A-type Lu2O3 in P-3m1 was studied in DFT (PBEsol), where its cell parameter a equals 3.560 Å, its lattice constant c equals 5.716 Å, its ρ equals 10.53 g/cm^3, its mean nearest-neighbor separation equals 2.213 Å and its shortest interatomic distance d_min equals 2.141 Å. In experiments on Lu2O3 (Ia-3), the density is 9.4 g/cm³ (powder).

Within DFT (PBE), wurtzite SnC (biaxially strained by -0.75% in the (0001) plane) is found to have a cell parameter a of 3.564 Å and a lattice constant c of 5.894 Å.

Within r2SCAN meta-GGA, Au_Cu in tetragonal LaCu2Ge2 in I4/mmm (1 in every 10 substituted) is found to have a cell parameter a of 4.241 Å, a lattice constant c of 10.21 Å, a mean dopant–neighbour distance over the 4 closest atoms of 2.574 Å and a volumetric strain based on volume per atom of 1.606 %.

Within PBE+D3(BJ), HfSn2SSe5 in Cm is found to have a cell parameter a of 13.71 Å, a b-axis lattice constant of 3.782 Å, a lattice constant c of 8.979 Å, a ρ of 6.214 g/cm^3, a mean nearest-neighbor separation of 2.646 Å and a conventional-cell β of 104.6 °.

Within DFT (PBE), a (11-20) thin film of CrNbC2 (~7 Å thick, indexed on the ordered crystal's axes) (remark: doubtful) is found to have a cell parameter a of 5.028 Å, a b-axis lattice constant of 5.476 Å, a mean nearest-neighbor separation of 2.001 Å and a separation of the outermost nuclei along the surface normal of 5.899 Å.

Within DFT (PBE), rhombohedral ordered Cd0.5Zn0.5Se in R3m is found to have a cell parameter a of 4.208 Å, a lattice constant c of 20.79 Å, a ρ of 5.247 g/cm^3, a mean nearest-neighbor separation of 2.533 Å and a shortest interatomic distance d_min of 2.474 Å.

Within DFT (PBEsol), Zn_Al (next to 1 As and 3 Sb) in trigonal Al6As2PSb3 in P31m (1 in every 18 substituted) is found to have a cell parameter a of 7.143 Å, a lattice constant c of 6.886 Å, a mean dopant–neighbour distance over the 4 closest atoms of 2.535 Å and a volumetric strain based on volume per atom of -0.682 %.

Within DFT (PBEsol), O_N in rhombohedral TiTaCN in R3m (1 in every 7 substituted) is found to have a cell parameter a of 3.068 Å, a lattice constant c of 15.11 Å, a mean dopant–neighbour distance over the 6 closest atoms of 2.271 Å and a volumetric strain based on volume per atom of 0.388 %.

Within DFT (PBEsol), orthorhombic ScTaB4 in Pmmm is found to have a cell parameter a of 3.084 Å, a b-axis lattice constant of 3.358 Å and a lattice constant c of 5.358 Å.

As_P in cubic TiP2O7 in Pa-3 (1 in every 8 substituted) was studied in DFT (PBEsol), where its cell parameter a equals 8.176 Å, its mean dopant–neighbour distance over the 4 closest atoms equals 1.701 Å and its volumetric strain based on volume per atom equals 0.491 %.

tetragonal Cr3P in I-4 was studied in DFT (PBE) (remark: doubtful), where its cell parameter a equals 9.089 Å and its lattice constant c equals 4.490 Å. As measured, it has a = 9.186, c = 4.558 Å (Fe3P type).

Al_Sn (next to 2 Ge and 2 Si) in orthorhombic ordered Sn0.1875Si0.1875Ge0.625 in Imm2 (1 in every 6 substituted) was studied in DFT (PBE), where its cell parameter a equals 8.278 Å, its b-axis lattice constant equals 8.271 Å, its lattice constant c equals 11.69 Å, its mean dopant–neighbour distance over the 4 closest atoms equals 2.500 Å and its volumetric strain based on volume per atom equals -1.538 %.

Within r2SCAN meta-GGA, Si_C in Hf2InC MAX phase (1 in every 8 substituted) is found to have a cell parameter a of 3.355 Å, a lattice constant c of 14.82 Å, a mean dopant–neighbour distance over the 6 closest atoms of 2.455 Å and a volumetric strain based on volume per atom of 3.084 %.

Within DFT (PBEsol), trigonal HfZr2CN2 in P-3m1 is found to have a cell parameter a of 3.238 Å, a lattice constant c of 7.924 Å, a ρ of 9.252 g/cm^3, a mean nearest-neighbor separation of 2.260 Å and a shortest interatomic distance d_min of 2.241 Å.

Within r2SCAN meta-GGA, In substituting for Ag in CaAgGe in P-62m (11.1% In) is found to have a cell parameter a of 7.127 Å, a lattice constant c of 4.441 Å, a mean dopant–neighbour distance over the 12 closest atoms of 3.151 Å and a volumetric strain based on volume per atom of 1.083 %.

Within DFT (PBEsol), In_Hg in orthorhombic CaHg in Cmmm (+1% biaxial strain in the (110) plane, 1/16 doping) is found to have a cell parameter a of 5.239 Å, a b-axis lattice constant of 5.312 Å, a lattice constant c of 3.756 Å, a mean dopant–neighbour distance over the 8 closest atoms of 3.277 Å and a volumetric strain based on volume per atom of 0.210 %.